Calculated properties

[HSE] Cu5ZnO8 (space group I-4m2), Li substituting for Cu (4-fold site), 1 in 10: total magnetization of the cell = 18 Bohr magnetons, highest spin moment of any atom = 1.085 Bohr magnetons
[HSE] SrHOBr (11-20) surface (space group P63mc), d_slab = 6.2 Å: ionization energy = 6.9 eV
[r²SCAN] Ti8ZnSb2 (space group P-1), V_Ti^{×} defect (site 3 of 4), vs. pure elements, 33 atoms/cell: formation energy E_f = 1.6 eV
[rev-vdW-DF2] ZnAl (110) surface (space group P4/mmm), d_slab = 9.9 Å: electronic density of states near the Fermi level (within about 0.2 eV) = 0.373 states/eV per atom
[GGA-PBEsol] Ir3Si7 (space group Im-3m), V_Si^{×} defect (next to 3 Ir and 1 Si), 40-atom simulation cell, Ir-rich chemical potentials: formation energy E_f = 1.6 eV
[HSE] germanium nitride (space group I41/amd), Zn_Ge defect (4-fold site), 1/12 substitution: computed largest energy gap near the Fermi level = 2.393 eV, computed HOMO-LUMO energy gap ΔEHL = 0.000 eV, total magnetization of the cell = 1.999 Bohr magnetons, highest spin moment of any atom = 0.266 Bohr magnetons
[vdW-DF2] Ti2Sn (space group I4/mmm), (001) surface, 9.0 Å film: electronic density of states near the Fermi level (within about 0.2 eV) = 2.244 states/eV per atom
[PET-OMAD-S+D3(BJ) (machine-learned potential)] ordered In0.6Al0.4As0.2Sb0.8 (100) surface (space group C2), d_slab = 19.8 Å: E_surf = 0.9 J/m2
[r²SCAN] CsY2Br7 (space group Cmmm): G_VRH = 13.91 GPa, VRH Young's modulus = 35.89 GPa, νH = 0.290, isotropic aggregate VP = 3.441 km/s, isotropic aggregate VS = 1.872 km/s, Debye temperature ΘD from the average sound velocity = 187.6 K
[GGA-PBEsol] Hf3WC4 (space group C2/m): lowest ω_opt(Γ) (< 0 if imaginary) = 109.4 cm^-1
[r²SCAN] V5Ga3 (space group I-4m2), (100) surface, 3.6 Å film: computed band gap = 0.0 eV
[r2SCAN+SOC] ZrPd2Zn2 (100) surface (space group P4/mbm), d_slab = 11.0 Å: work function = 4.5 eV